DFT results

DFT-r2SCAN predicts that Hf6C3O2N (C2/m) has a spectral extent of optical hyperbolicity of 0.00 eV and an interband ε2 averaged over 800–2500 nm of 37.

DFT-r2SCAN predicts that YMg2CuAu4 intermetallic (R-3m) has a spectral extent of optical hyperbolicity of 0.00 eV and an interband ε2 averaged over 800–2500 nm of 42.

DFT-r2SCAN predicts that Nb2VRu intermetallic (P4/mmm) has a spectral extent of optical hyperbolicity of 0.00 eV and an interband ε2 averaged over 800–2500 nm of 53.

r²SCAN+rVV10 gives Sr2CuAsP (Pmmn) a spectral extent of optical hyperbolicity of 0.60 eV and an interband ε2 averaged over 800–2500 nm of 5.6.

DFT-r2SCAN gives the calcium iridium boride Ca3Ir7B2 (R-3m) a spectral extent of optical hyperbolicity of 0.00 eV and an interband ε2 averaged over 800–2500 nm of 65.

r²SCAN+rVV10 gives Y4SiSbSe2 (P2/m) a spectral extent of optical hyperbolicity of 0.00 eV and an interband ε2 averaged over 800–2500 nm of 3.0.

DFT-r2SCAN predicts that LaYSc6 intermetallic (P-6m2) has a spectral extent of optical hyperbolicity of 0.00 eV and an interband ε2 averaged over 800–2500 nm of 32.

DFT-r2SCAN gives Hf2PdGa intermetallic (P4/mmm) a spectral extent of optical hyperbolicity of 0.00 eV and an interband ε2 averaged over 800–2500 nm of 36.

DFT-r2SCAN gives the zirconium titanium tantalum nitride ZrTi2TaN4 (P2/m) a spectral extent of optical hyperbolicity of 0.00 eV and an interband ε2 averaged over 800–2500 nm of 14.

DFT-r2SCAN gives Sc3IrPd2 intermetallic (P4/mmm) a spectral extent of optical hyperbolicity of 0.00 eV and an interband ε2 averaged over 800–2500 nm of 25.

DFT-r2SCAN gives the yttrium nickel boride YNi5B2 (Immm) a spectral extent of optical hyperbolicity of 0.00 eV and an interband ε2 averaged over 800–2500 nm of 43.

DFT-r2SCAN predicts that Ca6Ga5Al intermetallic (Cmmm) has a spectral extent of optical hyperbolicity of 0.00 eV and an interband ε2 averaged over 800–2500 nm of 13.

DFT-r2SCAN gives ScZr6Zn intermetallic (Amm2) a spectral extent of optical hyperbolicity of 0.00 eV and an interband ε2 averaged over 800–2500 nm of 55.

DFT-r2SCAN predicts that Sc3Au2Zn4 intermetallic (C2/m) has a spectral extent of optical hyperbolicity of 0.00 eV and an interband ε2 averaged over 800–2500 nm of 36.

DFT-r2SCAN gives ordered Ta2.5Nb2.5Ir (C2/m) a spectral extent of optical hyperbolicity of 0.00 eV and an interband ε2 averaged over 800–2500 nm of 66.

DFT-r2SCAN gives the zirconium titanium antimonide Zr6TiSb2 (P-62m) a spectral extent of optical hyperbolicity of 0.00 eV and an interband ε2 averaged over 800–2500 nm of 46.